Calculated properties

With r²SCAN+rVV10, we obtain for BiMgO(BO3) (space group Pnma) a crystallographic density Dx of 5.94 g/cc and an energy of cohesion of 5.48 eV atom⁻¹.
With hybrid DFT (HSE06), we obtain for Rb4HfS4 (space group I-42m) a computed energy gap of 3.31 eV.